Simulation summary

[MACE-MPA-0 (machine-learned potential)] Sr2TiSnO6 [Fm-3m]: volume = 13.0 Å³ per atom
[PBE] wurtzite gallium(III) nitride [No. 186], (10-10) face, 11.0 Å film: VBM depth below vacuum = 5.82 eV [lab value: GaN (P63mc): ionisation energy 7.5 eV (p-type; sum of electron affinity and band gap)]